{"compound": "amorphous In-Zn oxide (In:Zn = 1:2)", "system": "O vacancy holding one H (charge 0; as H on metal; the missing O was bonded to 3 Zn; nearest metals Zn at 1.6 Å, Zn at 1.7 Å, Zn at 2.8 Å, Zn at 3.1 Å and In at 3.2 Å)", "method": "hybrid DFT (HSE06)", "remark": "not checked against measurements; a learned potential made the glass", "E(q) − [E(q+1) + E(q−1)]/2 (positive means charge state q is never stable) [eV]": 1.31}
{"compound": "Si(100)-(2×1), with one OH and one H on each dimer, and every OH on the same side of the row", "system": "recoil ejection of Si(OH) from the surface, kick along the outward normal to the group Si(OH) as a whole, which has 3 Si-Si bonds to the surface and whose Si lies 2.04 Å below the highest atom, 1.18 nm² cell at 0 K", "method": "DFT (r2SCAN)", "remark": "on a coarse k-mesh that may miss the band edges", "calculated band gap Eg of the slab prior to recoil [eV]": 1.58}
{"compound": "magnesium aluminate spinel", "space_group": "Fd-3m, #227", "system": "interstitial Cr atom", "method": "DD-RSH-CAM", "closest chromium–oxygen distance, charge state +4 [angstrom]": 1.79, "closest chromium–oxygen distance, charge state +3 [angstrom]": 1.95, "closest chromium–oxygen distance, charge state +2 [angstrom]": 1.94, "closest chromium–oxygen distance, charge state +1 [angstrom]": 1.93, "closest chromium–oxygen distance, charge state 0 [angstrom]": 1.93, "closest chromium–oxygen distance, charge state -1 [angstrom]": 1.90}
{"compound": "wurtzite AlN (10-10) slab model (space group P63mc, 3 cation layers, no substrate)", "system": "before adsorption", "method": "r2SCAN+rVV10", "remark": "not checked against measurements; it may have no barrier to the lower form; only metastable", "avg. cation Bader charge, cation layer no. 1 from surface, avg. of both faces [e]": 2.38, "avg. cation Bader charge, cation layer no. 2 from surface, avg. of both faces [e]": 2.41}
{"compound": "non-crystalline InGaZnO₄", "system": "O atom (bonded to 4 In; 3.58 Å from the defect) at interstitial H (charge -1; as a hydroxyl; nearest metals Ga at 2.3 Å, In at 2.4 Å, Ga at 2.4 Å, Ga at 2.6 Å and In at 3.0 Å)", "method": "DFT (r2SCAN)", "remark": "such values missed their lab check; a learned potential made the glass; metals trap two of the electrons, and in HSE06 such forms are almost never as stable as charge +1; includes a lasting rearrangement of the glass", "C_Q(¹⁷O) [MHz]": -1.92, "electric field gradient asymmetry parameter": 0.50}
{"compound": "graphite cut parallel to the (0001) plane", "system": "one impact of a neutral 56 eV Ar atom, normally incident on a substrate at 0 K, aimed 0.1 Å off the center of the widest hollow among the outermost atoms, along a line 1.32 and 1.36 Å from two top-layer carbon atoms, depths from the outermost substrate atom, negative on the vacuum side", "method": "r2SCAN molecular dynamics", "remark": "one trajectory, not a mean", "depth of the incident particle at 37.3 fs [angstrom]": 0.17, "depth of the incident particle at 78.1 fs [angstrom]": -0.04, "depth of the incident particle at 105.5 fs [angstrom]": -1.20, "depth of the incident particle at 116.1 fs [angstrom]": -1.76, "depth of the incident particle at 127 fs [angstrom]": -2.34, "depth of the incident particle at 148.8 fs [angstrom]": -3.54}
{"compound": "wurtzite-type AlN with lanthanum substituted on 16.7% of the cation sites", "system": "(0001) thin film under +2% biaxial strain, one quasirandom Al₄₀La₈N₄₈ supercell", "method": "DFT (r2SCAN)", "remark": "not checked against measurements", "open-circuit longitudinal sound velocity along the c axis [km s⁻¹]": 8.54}
{"compound": "hydroxylated α-cristobalite SiO₂(101) (single silanols, 4.9 OH/nm²)", "system": "loss peak (mostly the O-H stretch of OH bonded to Si) in the infrared difference spectrum (after less before, reacting groups only, field normal to the surface, 20 cm-1 line width) of the step O-H* + SiMe2(NMe2)2 → O-SiMe2(NMe2)* + HNMe2, simulation cell of 1.6 nm²", "method": "r2SCAN+rVV10", "remark": "such values missed their lab check in r2SCAN+rVV10; the product may have lower forms", "harmonic vibrational frequency [cm^-1]": 3773}
{"compound": "gas-phase protolysis Ir(acac)3 + HCl → Ir(acac)2Cl + Hacac", "system": "Hacac: acetylacetone (enol), acac: acetylacetonate", "method": "PBE0-D3(BJ)//ωB97X-D3(BJ)", "remark": "the same calculation in ωB97M-V missed its lab check on transition metals' reaction enthalpies", "ΔH of reaction at 298 K [kJ/mol]": 94.9}
{"compound": "gas-phase reaction Al(N(CH3)2)2(EtCp) → Al(cyclo[C(CH2CH2)CHCHCHCH])(N(CH3)2) + HN(CH3)2", "method": "CCSD(T)//PBE0-D3(BJ)", "remark": "the same calculation in ωB97M-V missed its lab check on main-group barriers; a bond opens before this saddle, over an unknown barrier", "activation enthalpy at 298 K (one step) [kJ/mol]": 161.1}
{"compound": "[Ir(NH₃)(OH)(H₂O)₄]2+ in water", "system": "octahedral coordination, spin singlet", "method": "B3LYP-D4/C-PCM with no outer waters", "Ir–N(ammine) bond distance [angstrom]": 2.050, "bond length R(Ir–OH) [angstrom]": 2.001, "shortest Ir–Ow bond distance [angstrom]": 2.068, "largest Ir–Ow bond distance [angstrom]": 2.137}
{"compound": "a vacancy of N at the 180° domain wall on (21-30) in wurtzite GaN", "system": "an IDB* with a kink every 2½ cells, whose step moves those kinks, charge +3, one defect per 87 Å² of wall", "method": "r2SCAN on r2SCAN+rVV10 geometries", "remark": "not checked against measurements", "clean-wall barrier for an equal wall area [eV]": 1.135}
{"compound": "AlCp adsorbed on Al/Ir-terminated IrAl(110)", "method": "detailed balance with unit sticking on optB88-vdW//rev-vdW-DF2", "remark": "the same calculation in rev-vdW-DF2 missed its lab check on binding energies", "log10 of the rate constant for desorption in s⁻¹ at 200 °C": -17.6, "log10 of the rate constant for desorption in s⁻¹ at 300 °C": -11.7, "log10 of the rate constant for desorption in s⁻¹ at 400 °C": -7.6}
{"compound": "tantalum phosphide", "space_group": "I4₁md, #109", "system": "freestanding 1.16 nm (100) film, thickness 7 ML, temperature 300 K, current direction [001]", "method": "RPBE on rescaled r2SCAN geometries", "remark": "not checked against measurements", "G_ball/W [G₀/nm]": 1.75, "G_ballistic/A [×10¹⁵ S/m²]": 0.116, "bulk-normalized ballistic conductance per area": 4.86, "(σ/τ)/(σ/τ)_bulk at equal constant τ": 3.18, "majority-spin ballistic conductance fraction G_maj/(G_maj + G_min) [%]": 58}
{"compound": "Sc₂Al", "space_group": "P6₃/mmc, #194", "method": "r2SCAN+rVV10//rev-vdW-DF2", "remark": "counts from a magnetic state of an element, which rev-vdW-DF2 finds nonmagnetic", "formation enthalpy [eV atom⁻¹]": -0.39}
{"compound": "bond scission in a free Ge(OAc)₂ molecule to form Ge(OAc) and OAc", "method": "PBE0-D3(BJ)//ωB97X-D3(BJ)", "remark": "not checked against measurements", "bond strength (BDE, 0 K) [eV]": 3.96}
{"compound": "dissociation step *CH₃NCH → *CH₃N + *CH on the (110) facet of Mo", "method": "rev-vdW-DF2", "remark": "not checked against measurements", "energy of reaction with all species adsorbed separately [eV]": -1.00}
{"compound": "aqueous Si(CH3)(OH)2-OSi(OH)3", "system": "before any attack on the bond shown by the dash", "method": "ωB97M-V/SMD//B3LYP-D4", "Wiberg index of the scissile Si–O bond to the leaving group": 0.70, "IAO net charge q(Si) of the central atom [e]": 1.86, "intrinsic atomic orbital (IAO) charge of the departing oxygen [e]": -1.02, "HOMO energy [eV]": -11.260, "ε_LUMO (orbital may be diffuse) [eV]": 0.559}
{"compound": "gaseous NiO", "system": "name: nickel monoxide", "method": "binary-encounter-Bethe (BEB) theory on Hartree-Fock orbitals with an ωB97M-V threshold", "remark": "not checked against measurements; its ionization threshold is unsure; Hartree-Fock's electronic state may differ from DFT's", "kiz (Maxwellian, Te = 2 eV) [m³/s]": 1.5e-16, "kiz (Maxwellian, Te = 3 eV) [m³/s]": 1e-15, "kiz (Maxwellian, Te = 5 eV) [m³/s]": 5.7e-15, "kiz (Maxwellian, Te = 10 eV) [m³/s]": 2.7e-14}
{"compound": "CH₃CCH₂* → CH₃CCH* + H* on W(110)", "method": "harmonic transition-state theory on RPBE//rev-vdW-DF2", "remark": "the saddle is mainly another motion than the bond's breaking", "log10 k_fwd (s⁻¹) at 200 °C": 12.9, "log10 k_fwd (s⁻¹) at 300 °C": 13.0, "log10 k_fwd (s⁻¹) at 400 °C": 13.0, "log10 kb (s⁻¹ per site, unit coverages) at 300 °C": -0.3}
{"compound": "reaction CClBr(g) + e⁻ → CBr⁻(g) + Cl(g)", "method": "ωB97M-V//ωB97X-D3(BJ)", "remark": "not checked against measurements", "thermodynamic energy threshold E_thr at 0 K [eV]": 1.97}
{"compound": "silicon nitride", "space_group": "P6₃/m, #176", "system": "(0001) face, β-Si3N4-type structure, 17.4 Å slab, relaxed in the 1×1 cell, cut between atomic planes 1.45 Å apart, with Si and N outermost on both sides, on one of the slab's two faces, for the N atom 0.51 Å below the outermost atom", "method": "DFT (r2SCAN)", "remark": "may depend on the slab's thickness", "outward relaxation relative to the bulk-terminated position [angstrom]": -0.02, "displacement parallel to the surface from the ideal bulk site [angstrom]": 0.55, "Bader effective charge Q [e]": -2.27, "minimum N-Si distance [angstrom]": 1.696}
{"compound": "the reaction Ru(C2H5)Cp(CO)2* → Ru(C2H4)Cp(CO)2* + H* on Ru(10-15)", "method": "RPBE//rev-vdW-DF2", "remark": "this method puts whole depositions too far uphill", "energy of reaction with all species adsorbed separately [eV]": -1.08}
{"compound": "Ti₃AlC(001)/a-HfO₂/Ti₃AlC(001) MIM structure", "system": "O atom (bonded to 1 Al at 1.85 Å and 2 Hf at 2.03 to 2.73 Å; 2.0 Å into the amorphous HfO2 from the electrode's outer plane) in a stack", "method": "PBEsol ΔSCF on r2SCAN geometries", "remark": "atoms' shifts narrowly missed their lab check; one small model of the interface; the stack's own moments are left out; the oxide's binding energies are probably too high", "O 1s core-electron binding energy (CEBE) from the Fermi level, with one-line calibration to experiment [eV]": 530.30}
{"compound": "tetragonal (P4mm) BaTiO₃(001) sandwiched between SrO-terminated SrMoO₃(001) electrodes under short-circuit conditions", "system": "17 cation planes with TiO₂ outermost, SrMoO₃ (Pm-3m perovskite) strained to the film's in-plane cell, sharp-interface monodomain model", "method": "PBEsol with a finer k-mesh on r2SCAN+rVV10 geometries", "remark": "the same calculation in r2SCAN+rVV10 missed its lab check; carriers spilled into the film in r2SCAN+rVV10, so barriers and fields reflect a pinned band edge, not the interface; includes any change in the interface's bonding", "ΔφBn on switching P from pointing toward the electrode to pointing away from it [eV]": 0.40}
{"compound": "antiparallel bilayer of InSe in AbbA CbbC stacking", "system": "stacking sequence read from the bottom up, capital letters denote anions", "method": "rev-vdW-DF2", "remark": "not checked against measurements", "wavenumber of the rigid-layer shear mode [cm^-1]": 14.5, "rigid-layer LBM frequency [cm^-1]": 22.3}
{"compound": "interfacial P in the Ir(111)/Si₃N₄(0001) coincidence interface (beta polymorph of Si₃N₄)", "system": "minimum-energy interstitial site, 1 solute atom/1.60 nm², supercell matching 25:3 surface cells, rotation θ = 30°, ε(Si₃N₄) = 3.2%, 3.2%", "method": "DFT (r2SCAN)", "remark": "not checked against measurements; an idealized interface, with no sites tried inside the Si3N4", "E_seg relative to a substitutional site in bulk Ir (negative if bound) [eV]": -2.28}
{"compound": "amorphous In-Ga-O with In:Ga = 3:1", "system": "In atom (neighbours O at 2.11, 2.14, 2.16 and 2.21 Å; nearest metal In at 2.90 Å; 2.14 Å from the defect) with the most spin in its sphere at an O vacancy holding one H (charge 0; as H on metal; the missing O was bonded to 2 In and 1 Ga; nearest metals In at 2.0 Å, In at 2.1 Å, In at 3.4 Å, In at 3.5 Å and In at 3.7 Å)", "method": "DFT (r2SCAN)", "remark": "not checked against measurements; a learned potential made the glass; this method's Ga and In couplings were 30 to 70% too small in two measured radicals; the isotropic part lacks core polarization; this form is never the stable one in HSE06", "isotropic hyperfine interaction with the indium-115 nucleus [MHz]": 2528, "¹¹⁵In A-tensor principal value (smallest by absolute value) [MHz]": 2459, "second-strongest principal hyperfine coupling to the indium-115 nucleus [MHz]": 2463, "largest-magnitude eigenvalue of the In-115 hyperfine matrix [MHz]": 2663}
{"compound": "YPtIn", "space_group": "P-62m, #189", "system": "cell and coordinates from the r²SCAN meta-GGA", "method": "r2SCAN+SOC", "vF (Fermi-surface average) [×10⁵ m/s]": 4.47}
{"compound": "gas-phase DEA channel BH₃(thf) + e⁻ → BH₂(thf)⁻ (weakly bound fragment complex) + H", "system": "thf: tetrahydrofuran", "method": "ωB97M-V//ωB97X-D3(BJ)", "remark": "not checked against measurements; a ground state's spin is unsure", "thermodynamic energy threshold E_thr at 0 K [eV]": 4.83}
{"compound": "gaseous PMe2(NHtBu)", "system": "name: (tert-butylamino)dimethylphosphine", "method": "binary-encounter-Bethe (BEB) theory on Hartree-Fock orbitals with an ωB97M-V threshold", "remark": "not checked against measurements", "kiz (Maxwellian, Te = 2 eV) [m³/s]": 6.4e-16, "kiz (Maxwellian, Te = 3 eV) [m³/s]": 4.6e-15, "kiz (Maxwellian, Te = 5 eV) [m³/s]": 2.8e-14, "kiz (Maxwellian, Te = 10 eV) [m³/s]": 1.5e-13}
{"compound": "gas-phase ion-pair formation e⁻ + SiMe2F(NHSiMe3) → SiMe2F⁻ + NHSiMe3⁺ (rearranged) + e⁻", "method": "B2GP-PLYP-D3(BJ)//ωB97X-D3(BJ)", "remark": "not checked against measurements", "thermodynamic energy threshold E_thr at 0 K [eV]": 9.67}